Compound, Case, Method, Remark, Result
amorphous In-Ga-O with In:Ga = 1:1, "O atom (bonded to 2 In and 1 Ga; 1.76 Å from the defect) at interstitial H (charge -1; as a hydroxyl; nearest metals Ga at 2.4 Å, Ga at 2.5 Å, In at 2.7 Å, In at 2.7 Å and Ga at 2.7 Å)", HSE06 on r2SCAN geometries, "such values missed their lab check; a learned potential made the glass; metals trap two of the electrons, and in HSE06 such forms are almost never as stable as charge +1; includes a lasting rearrangement of the glass", C_Q (e²qQ/h) of ¹⁷O 2.74 MHz
InGaZnO4 in the amorphous state, "O atom (bonded to 1 In and 2 Ga at 1.84 to 2.16 Å), defect-free, quenched sample 6", r2SCAN with semicore states, such values missed their lab check; a learned potential made the glass, C_Q (e²qQ/h) of ¹⁷O 3.90 MHz
amorphous In-Ga-Zn oxide (In:Ga:Zn = 2:1:3), "O atom (bonded to 1 In, 2 Ga and 1 Zn at 1.87 to 2.31 Å), defect-free, quenched sample 1", DFT (r2SCAN), such values missed their lab check; a learned potential made the glass, C_Q (e²qQ/h) of ¹⁷O 2.17 MHz; asymmetry η_Q of the quadrupole coupling tensor 0.84
amorphous 10:1:1 indium-gallium-zinc oxide, "O atom (bonded to 3 In and 1 Zn; 3.79 Å from the defect) at interstitial H (charge +1; as a hydroxyl; nearest metals In at 2.6 Å, In at 2.7 Å, In at 2.8 Å, Ga at 3.0 Å and In at 3.2 Å)", DFT (r2SCAN), such values missed their lab check; a learned potential made the glass, C_Q (e²qQ/h) of ¹⁷O 2.66 MHz; asymmetry η_Q of the quadrupole coupling tensor 0.56
amorphous 2:1:1 indium-gallium-zinc oxide, "O atom (bonded to 1 In, 1 Ga and 2 Zn; to 1 In, 1 Ga and 1 Zn without the defect; 2.70 Å from the defect) at an O vacancy holding two H (charge 0; as two H on metals; the missing O was bonded to 3 In and 1 Zn; nearest metals In at 2.0 Å, In at 2.2 Å, In at 2.3 Å, Zn at 3.1 Å and Ga at 3.6 Å)", HSE06 on r2SCAN geometries, "such values missed their lab check; a learned potential made the glass; the sign means little, as η is near 1", C_Q (e²qQ/h) of ¹⁷O -2.82 MHz
Ga2O3 in the amorphous state, "O atom (bonded to 3 Ga; 3.67 Å from the defect) at an O vacancy holding one H (charge +1; as H on metal; the missing O was bonded to 3 Ga; nearest metals Ga at 1.7 Å, Ga at 2.0 Å, Ga at 2.0 Å, Ga at 2.9 Å and Ga at 3.1 Å)", DFT (r2SCAN), "such values missed their lab check; a learned potential made the glass; the sign means little, as η is near 1", C_Q (e²qQ/h) of ¹⁷O -2.75 MHz; asymmetry η_Q of the quadrupole coupling tensor 0.98
amorphous 5:1:3 indium-gallium-zinc oxide, "O atom (bonded to 1 In and 3 Zn; 3.67 Å from the defect) at an O vacancy (charge 0; the missing O was bonded to 2 In, 1 Ga and 1 Zn; nearest metals Ga at 1.8 Å, In at 2.1 Å, In at 2.1 Å, Zn at 2.5 Å and Ga at 3.5 Å)", LAK on r2SCAN geometries, such values missed their lab check; a learned potential made the glass, C_Q (e²qQ/h) of ¹⁷O 2.95 MHz
amorphous In-Zn-O with In:Zn = 1:1, "O atom (bonded to 4 In; 3.05 Å from the defect) at interstitial H (charge -1; as a hydroxyl; nearest metals In at 2.6 Å, In at 2.6 Å, Zn at 2.7 Å, In at 2.7 Å and In at 2.9 Å)", DFT (r2SCAN), "such values missed their lab check; a learned potential made the glass; it may ionize in a larger cell; metals trap two of the electrons, and in HSE06 such forms are almost never as stable as charge +1; the sign means little, as η is near 1", C_Q (e²qQ/h) of ¹⁷O -1.95 MHz; asymmetry η_Q of the quadrupole coupling tensor 0.99
amorphous 3:1:1 indium-gallium-zinc oxide, "O atom (bonded to 3 In and 1 Zn; 3.79 Å from the defect) at interstitial H (charge +1; as a hydroxyl; nearest metals In at 2.4 Å, In at 2.5 Å, In at 2.6 Å, Ga at 3.1 Å and In at 3.1 Å)", LAK on r2SCAN geometries, such values missed their lab check; a learned potential made the glass, C_Q (e²qQ/h) of ¹⁷O 1.88 MHz
amorphous Ga-Zn-O with Ga:Zn = 1:5, "O atom (bonded to 1 Ga and 3 Zn at 1.87 to 2.08 Å), defect-free, quenched sample 1", HSE06 on r2SCAN geometries, such values missed their lab check; a learned potential made the glass, C_Q (e²qQ/h) of ¹⁷O -3.18 MHz
amorphous In-Ga-O with In:Ga = 1:5, "O atom (bonded to 3 Ga at 1.86 to 2.10 Å), defect-free, quenched sample 2", LAK on r2SCAN geometries, such values missed their lab check; a learned potential made the glass, C_Q (e²qQ/h) of ¹⁷O 5.18 MHz
amorphous In-Zn-O with In:Zn = 1:3, "O atom (bonded to 4 Zn; 3.72 Å from the defect) at an O vacancy holding two H (charge 0; as two H on metals; the missing O was bonded to 2 In and 2 Zn; nearest metals Zn at 1.9 Å, Zn at 2.3 Å, In at 2.4 Å, In at 2.6 Å and Zn at 2.7 Å)", DFT (r2SCAN), such values missed their lab check; a learned potential made the glass; includes a lasting rearrangement of the glass, C_Q (e²qQ/h) of ¹⁷O -0.47 MHz; asymmetry η_Q of the quadrupole coupling tensor 0.77
amorphous 1:3:2 indium-gallium-zinc oxide, "O atom (bonded to 1 In and 2 Ga at 1.82 to 2.15 Å), defect-free, quenched sample 5", r2SCAN with semicore states, such values missed their lab check; a learned potential made the glass, C_Q (e²qQ/h) of ¹⁷O 5.55 MHz
amorphous In-Ga-Zn oxide (In:Ga:Zn = 4:2:3), "O atom (bonded to 1 In, 1 Ga and 1 Zn; 2.87 Å from the defect) at an O vacancy holding two H (charge +2; as one H on metal and a hydroxyl; the missing O was bonded to 1 In, 1 Ga and 2 Zn; nearest metals Ga at 1.8 Å, Zn at 2.1 Å, In at 2.5 Å, Zn at 2.9 Å and Zn at 3.5 Å)", DFT (r2SCAN), such values missed their lab check; a learned potential made the glass, C_Q (e²qQ/h) of ¹⁷O 5.79 MHz; asymmetry η_Q of the quadrupole coupling tensor 0.39
amorphous Ga-Zn-O with Ga:Zn = 1:2, "O atom (bonded to 1 Ga and 3 Zn; 3.62 Å from the defect) at an O vacancy (charge +2; the missing O was bonded to 4 Zn; nearest metals Zn at 2.2 Å, Zn at 2.6 Å, Zn at 3.0 Å, Ga at 3.1 Å and Zn at 3.2 Å)", LAK on r2SCAN geometries, such values missed their lab check; a learned potential made the glass, C_Q (e²qQ/h) of ¹⁷O 1.94 MHz
amorphous In-Zn-O with In:Zn = 1:5, "O atom (bonded to 1 In and 3 Zn at 1.94 to 2.12 Å), defect-free, quenched sample 2", DFT (r2SCAN), such values missed their lab check; a learned potential made the glass, C_Q (e²qQ/h) of ¹⁷O 1.91 MHz; asymmetry η_Q of the quadrupole coupling tensor 0.36
amorphous 1:1:2 indium-gallium-zinc oxide, "O atom (bonded to 2 In and 1 Ga at 1.83 to 2.21 Å), defect-free, quenched sample 6", DFT (r2SCAN), such values missed their lab check; a learned potential made the glass, C_Q (e²qQ/h) of ¹⁷O 5.66 MHz; asymmetry η_Q of the quadrupole coupling tensor 0.66
amorphous 1:2:1 indium-gallium-zinc oxide, "O atom (bonded to 1 In, 1 Ga and 2 Zn; 3.87 Å from the defect) at an O vacancy (charge 0; the missing O was bonded to 1 In, 1 Ga and 1 Zn; nearest metals Ga at 1.6 Å, Zn at 1.8 Å, In at 2.0 Å, Zn at 3.4 Å and Ga at 3.5 Å)", DFT (r2SCAN), "such values missed their lab check; a learned potential made the glass; the sign means little, as η is near 1", C_Q (e²qQ/h) of ¹⁷O -1.46 MHz; asymmetry η_Q of the quadrupole coupling tensor 0.96
amorphous In-Ga-Zn oxide (In:Ga:Zn = 5:1:6), "O atom (bonded to 2 In and 2 Zn; 3.76 Å from the defect) at an O vacancy holding one H (charge +1; as H on metal; the missing O was bonded to 2 In and 2 Zn; nearest metals Zn at 1.9 Å, In at 2.0 Å, In at 2.2 Å, Zn at 2.4 Å and Zn at 3.0 Å)", LAK on r2SCAN geometries, "such values missed their lab check; a learned potential made the glass; the sign means little, as η is near 1", C_Q (e²qQ/h) of ¹⁷O 2.50 MHz
amorphous In-Ga-O with In:Ga = 1:2, "O atom (bonded to 1 In and 2 Ga; 3.46 Å from the defect) at interstitial H (charge +1; as a hydroxyl; nearest metals Ga at 2.4 Å, In at 2.5 Å, Ga at 2.6 Å, In at 2.7 Å and Ga at 2.8 Å)", HSE06 on r2SCAN geometries, such values missed their lab check; a learned potential made the glass, C_Q (e²qQ/h) of ¹⁷O 3.28 MHz
amorphous 1:3:6 indium-gallium-zinc oxide, "O atom (bonded to 1 Ga and 3 Zn; 2.83 Å from the defect) at interstitial H (charge -1; as H on metal; nearest metals Ga at 1.6 Å, Ga at 2.3 Å, Zn at 2.6 Å, Zn at 3.1 Å and Zn at 3.3 Å)", HSE06 on r2SCAN geometries, "such values missed their lab check; a learned potential made the glass; usually not the lowest form at this charge; the sign means little, as η is near 1", C_Q (e²qQ/h) of ¹⁷O -1.82 MHz
amorphous 3:1:2 indium-gallium-zinc oxide, "O atom (bonded to 1 Ga and 2 Zn at 1.84 to 2.02 Å), defect-free, quenched sample 3", r2SCAN with semicore states, such values missed their lab check; a learned potential made the glass, C_Q (e²qQ/h) of ¹⁷O -4.44 MHz
In2O3 in the amorphous state, "O atom (bonded to 3 In; 3.58 Å from the defect) at an O vacancy (charge 0; the missing O was bonded to 4 In; nearest metals In at 1.8 Å, In at 2.2 Å, In at 2.9 Å, In at 3.0 Å and In at 3.1 Å)", DFT (r2SCAN), "such values missed their lab check; a learned potential made the glass; it may ionize in a larger cell; includes a lasting rearrangement of the glass; the sign means little, as η is near 1", C_Q (e²qQ/h) of ¹⁷O 3.05 MHz; asymmetry η_Q of the quadrupole coupling tensor 0.91
amorphous Ga-Zn-O with Ga:Zn = 2:1, "O atom (bonded to 3 Ga; 2.04 Å from the defect) at an O vacancy holding two H (charge +2; as one H on metal and a hydroxyl; the missing O was bonded to 3 Ga; nearest metals Ga at 1.6 Å, Ga at 2.0 Å, Ga at 2.3 Å, Zn at 3.1 Å and Ga at 3.2 Å)", HSE06 on r2SCAN geometries, such values missed their lab check; a learned potential made the glass, C_Q (e²qQ/h) of ¹⁷O 5.32 MHz